DFT results

Q: What does HSE06 at r2SCAN's lattice give for the Be$_{Al}$ defect in zinc-blende aluminum arsenide (defect charge -1, local symmetry Td)?
A: The ⟨d(Be–As)⟩ (defect Be, 4 neighbors, 64-site cell, 1 k-point) is 2.306 Å.

Q: What does PBEsol at r2SCAN's lattice give for the (As$_{Ga}$–Be$_{Ga}$) defect complex in ZB gallium arsenide (q = -1, point group Cs)?
A: The ⟨d(Be–As)⟩ (defect Be, 4 neighbors, 64-site cell, 1 k-point) is 2.286 Å.